* amorphous In-Ga-Zn-O (In:Ga:Zn = 2:2:1), O atom (bonded to 3 In; to 3 In and 1 Zn without the defect; 3.91 Å from the defect) at interstitial H (charge +1; as a hydroxyl; nearest metals Zn at 2.5 Å, Zn at 2.7 Å, Ga at 2.8 Å, In at 2.8 Å and In at 2.9 Å): HSE06 on r2SCAN geometries (remark: such values missed their lab check; a learned potential made the glass) ¹⁷O quadrupole coupling constant (C_Q) 4.82 MHz
* amorphous In-Ga-Zn-O (In:Ga:Zn = 3:2:1), O atom (bonded to 2 In and 2 Ga; 3.64 Å from the defect) at an O vacancy (charge +2; the missing O was bonded to 2 In and 1 Ga; nearest metals In at 2.2 Å, Ga at 2.3 Å, In at 2.6 Å, In at 3.0 Å and Ga at 3.4 Å): LAK on r2SCAN geometries (remark: such values missed their lab check; a learned potential made the glass) ¹⁷O quadrupole coupling constant (C_Q) 2.89 MHz
* In-Ga-O in the amorphous phase (In:Ga at. ratio 3:1), O atom (bonded to 4 In; 3.40 Å from the defect) at an O vacancy (charge 0; the missing O was bonded to 3 In; nearest metals In at 1.8 Å, In at 2.2 Å, In at 2.3 Å, In at 2.8 Å and Ga at 3.8 Å): r²SCAN (remark: such values missed their lab check; a learned potential made the glass) ¹⁷O quadrupole coupling constant (C_Q) 2.09 MHz, electric field gradient asymmetry parameter 0.66
* amorphous In-Ga-Zn-O (In:Ga:Zn = 1:3:6), O atom (bonded to 2 In and 2 Zn; 3.22 Å from the defect) at an O vacancy holding one H (charge -1; as H on metal; the missing O was bonded to 2 In, 1 Ga and 1 Zn; nearest metals In at 2.0 Å, Zn at 2.0 Å, Ga at 2.5 Å, In at 2.6 Å and Zn at 3.1 Å): LAK on r2SCAN geometries (remark: such values missed their lab check; a learned potential made the glass; the structure isn't a minimum in HSE06; metals trap two of the electrons, and in HSE06 such forms are almost never as stable as charge +1; includes a lasting rearrangement of the glass) ¹⁷O quadrupole coupling constant (C_Q) -0.67 MHz
* amorphous InGaZnO4 of low density (5.53 g/cm³), O atom (bonded to 2 In and 1 Zn; 3.48 Å from the defect) at interstitial H (charge +1; as a hydroxyl; nearest metals Zn at 2.4 Å, In at 2.6 Å, In at 2.7 Å, Ga at 2.9 Å and In at 3.4 Å): r²SCAN (remark: such values missed their lab check; a learned potential made the glass; includes a lasting rearrangement of the glass) ¹⁷O quadrupole coupling constant (C_Q) 5.33 MHz, electric field gradient asymmetry parameter 0.32
* amorphous In-Zn oxide (In:Zn = 5:1), O atom (bonded to 5 In; 3.91 Å from the defect) at an O vacancy (charge +2; the missing O was bonded to 3 In; nearest metals In at 2.0 Å, In at 2.3 Å, In at 2.7 Å, In at 3.2 Å and In at 3.3 Å): LAK on r2SCAN geometries (remark: such values missed their lab check; a learned potential made the glass) ¹⁷O quadrupole coupling constant (C_Q) 2.60 MHz
* amorphous In-Ga-Zn-O (In:Ga:Zn = 2:1:1), O atom (of a hydroxyl; neighbours Zn at 2.06 Å (which has 5 O), Ga at 2.08 Å (5 O), In at 2.12 Å (6 O); H at 0.997 Å; 1.0 Å from the defect) at interstitial H (charge +1; as a hydroxyl; nearest metals Zn at 2.5 Å, Ga at 2.5 Å, In at 2.6 Å, Ga at 2.7 Å and In at 2.8 Å): LAK on r2SCAN geometries (remark: such values missed their lab check; a learned potential made the glass) ¹⁷O quadrupole coupling constant (C_Q) -4.69 MHz, electric field gradient asymmetry parameter 0.20
* amorphous In-Zn oxide (In:Zn = 1:5), O atom (bonded to 1 In and 3 Zn; 3.95 Å from the defect) at interstitial H (charge +1; as a hydroxyl; nearest metals Zn at 2.5 Å, Zn at 2.5 Å, Zn at 2.5 Å, Zn at 2.6 Å and Zn at 2.7 Å): LAK on r2SCAN geometries (remark: such values missed their lab check; a learned potential made the glass; the sign means little, as η is near 1) ¹⁷O quadrupole coupling constant (C_Q) -1.51 MHz
* amorphous Ga₂O₃ (a-Ga₂O₃), O atom (bonded to 3 Ga; 2.75 Å from the defect) at an O vacancy (charge +2; the missing O was bonded to 3 Ga; nearest metals Ga at 2.2 Å, Ga at 2.4 Å, Ga at 2.7 Å, Ga at 3.4 Å and Ga at 3.5 Å): r²SCAN (remark: such values missed their lab check; a learned potential made the glass) ¹⁷O quadrupole coupling constant (C_Q) 5.08 MHz, electric field gradient asymmetry parameter 0.87
* amorphous In-Ga-Zn-O (In:Ga:Zn = 5:1:6), O atom (bonded to 2 In, 1 Ga and 1 Zn at 1.89 to 2.33 Å), pristine, quenched model 3: r²SCAN (remark: such values missed their lab check; a learned potential made the glass) ¹⁷O quadrupole coupling constant (C_Q) 2.58 MHz, electric field gradient asymmetry parameter 0.21
* In-Zn-O in the amorphous phase (In:Zn at. ratio 1:2), O atom (bonded to 1 In and 3 Zn; 3.18 Å from the defect) at an O vacancy (charge 0; the missing O was bonded to 2 In and 2 Zn; nearest metals Zn at 1.7 Å, In at 1.8 Å, In at 2.1 Å, Zn at 2.9 Å and Zn at 3.5 Å): r²SCAN (remark: such values missed their lab check; a learned potential made the glass; it may ionize in a larger cell) ¹⁷O quadrupole coupling constant (C_Q) 2.76 MHz, electric field gradient asymmetry parameter 0.22
* In-Zn-O in the amorphous phase (In:Zn at. ratio 1:3), O atom (neighbours Zn at 1.94 Å (which has 4 O), Zn at 1.98 Å (4 O), Zn at 1.99 Å (5 O), Zn at 2.15 Å (4 O); 3.55 Å from the defect) at an O vacancy (charge 0; the missing O was bonded to 4 Zn; nearest metals Zn at 1.5 Å, Zn at 1.9 Å, Zn at 2.2 Å, Zn at 2.3 Å and Zn at 3.3 Å): LAK on r2SCAN geometries (remark: such values missed their lab check; a learned potential made the glass; includes a lasting rearrangement of the glass) ¹⁷O quadrupole coupling constant (C_Q) -2.73 MHz, electric field gradient asymmetry parameter 0.85